DFT-PBEsol run on CuInSn in R-3m, No. 166 (remark: doubtful) finished: relative energy vs. the F-43m polymorph = -0.13 meV/atom